## ALD surface step Hf(N(CH₃)₂)(NH₃)* → Hf(NH₃)* + N(CH₃)₂* on the Hf/N-terminated HfN(100) slab
harmonic transition-state theory on r2SCAN+rVV10//rev-vdW-DF2 results
remark: the same calculation in rev-vdW-DF2 missed its lab check on barriers; the program warned about an electronic state
log10(kf/s⁻¹) at 200 °C: -0.5
log10(kf/s⁻¹) at 300 °C: 1.8
log10(kf/s⁻¹) at 400 °C: 3.5
log10 of the reverse rate coefficient in s⁻¹ per surface site at 300 °C, for unit coverages of the reacting species: 7.6

## bare Cu(111), reaction HfCpCl3 → HfCl3* + C5H5* (HfCpCl3 = trichloro(cyclopentadienyl)hafnium) at a full inhibitor layer of acetylacetone (enol) (bound by Hacac → C5H7O2* + ½ H2; 2.7 per nm²), 1.48 nm² cell, gas at 10 Pa
transition-state theory on rev-vdW-DF2//r2SCAN+rVV10 results
remark: not checked against measurements; from a constrained structure, not a true saddle; includes a rearrangement of the surface; the inhibitors move aside, over an unknown barrier; the product can fall back, so it assumes a further step that takes 1 s; with estimated vibrations
common logarithm of the net per-site reaction rate in s⁻¹ at 150 °C, competition from other reactions ignored: -6.7
common logarithm of the net per-site reaction rate in s⁻¹ at 250 °C, competition from other reactions ignored: -5.7
common logarithm of the net per-site reaction rate in s⁻¹ at 350 °C, competition from other reactions ignored: -5.5

## gaseous Zr(NMe2)2, name: bis(dimethylamido)zirconium
ωB97M-V without VV10//ωB97X-D3(BJ) results
remark: not checked against measurements; a ground state's spin is unsure; spin-contaminated
electronic contribution to the mean static polarizability: 23.5 Å^3

## α-quartz silicon(IV) oxide, P replacing Si neighboring C replacing O, charge 0, spin 1/2, about C1 symmetry, nucleus: O with 1 P at 1.58 Å and 1 Si at 1.65 Å, 2.64 Å from the atom with the most spin
PBEsol on HSE06 geometries results
¹⁷O A_iso: -5.38 MHz
¹⁷O axial hyperfine parameter b with A∥ = a + 2b: -6.26 MHz
electric quadrupole interaction constant eQV_zz/h of O-17: -6.59 MHz
spin density integrated over the atom's Voronoi cell: 0.035 electrons

## CaAg₂Ge₂ [I4/mmm, #139], r2SCAN structure
HSE06 + Boltzmann transport with a constant mean free path results
remark: the same calculation in r2SCAN missed its lab check; the mean Hall coefficient's sign depends on the scattering that is assumed
ordinary Hall coefficient R0 at 295 K in a weak field parallel to a (negative for electron-like carriers): 0.379 ×10⁻¹⁰ m³/C
ordinary Hall coefficient R0 in the low-field limit (T = 295 K, H ∥ c, negative for electrons): 0.020 ×10⁻¹⁰ m³/C
direction-averaged ordinary low-field Hall coefficient RH at 295 K (negative for electrons): 0.259 ×10⁻¹⁰ m³/C

## reaction of adsorbed TaNBr₄ with adsorbed H to form adsorbed TaNBr₃ and HBr on the N-terminated (101̄1) surface of ε-TaN
RPBE//rev-vdW-DF2 results
remark: close to its periodic image, so may depend on the cell's size; the barrier may be far too high, as the path may not begin at the reactant's lowest pose; only an estimate, as no saddle converged
activation energy relative to the separately adsorbed reactants: 3.31 eV

## adlayer of acac on Ru/Si-terminated CsCl-type RuSi(110), 1.7 nm² cell, acac: acetylacetonate
RPBE//rev-vdW-DF2 results
remark: not checked against measurements
Ē_f per adsorbate (θ = 4.1 nm⁻², zero of energy: CH₄(g), H₂O(g), H₂(g)): 7.62 eV

## amorphous HfO2 with 6.7 OH per nm², reaction [C2H3O2]* + HfCp2Cl2 → Cl* + [C2H3O2]Hf(C5H5)2Cl* (HfCp2Cl2 = dichlorobis(cyclopentadienyl)hafnium) at a full inhibitor layer of acetic acid (bound by AcOH + OH* → C2H3O2* + H2O; 6.7 per nm²), less one molecule per cell,, 1.19 nm² cell
r2SCAN+rVV10 results
remark: an unconfirmed saddle; one patch of a glass that a learned potential made
reacting Hf–O bond distance at the saddle point: 2.11 Å
shorter reacting Cl–Hf bond distance at the saddle point: 2.77 Å
longer of the two Cl-Hf distances involved in the reaction at the transition state: 3.06 Å

## carbon [Fd3̄m, #227], S at a substitutional site, in its lowest form at each charge
DFT-r2SCAN results
trap level Et − Ev (+2/+1): 1.86 eV
pressure coefficient of the (+2/+1) transition level relative to the valence band maximum: 3 meV/GPa
linear pressure coefficient of E_CBM − ε(+2/+1): 3 meV/GPa

## Ru(101̄5) with adsorbed CH₃C(CH₂)C(CH₃)CH₂O
optB88-vdW//rev-vdW-DF2 results
remark: the same calculation in rev-vdW-DF2 missed its lab check
formation energy (gas-phase references: CH₄, H₂O, H₂): 3.03 eV

## gas-phase dissociation EtNH2 → NHEt + H, parent molecule: ethylamine
CCSD(T)//ωB97X-D3(BJ) results
remark: not checked against measurements
0 K bond dissociation energy: 4.21 eV

## formation of 2 NH₂* from N₂H₄* on Rh(111) at a precoverage of 2.0 CH₂CHCH₂ nm⁻², 1.01 nm² cell
r2SCAN+rVV10//rev-vdW-DF2 results
remark: the same calculation in rev-vdW-DF2 missed its lab check on clean surfaces' barriers; any barrier to entering the layer is left out; the slab's lower magnetic state isn't used
apparent activation barrier, referenced to the gas-phase reactant: -0.97 eV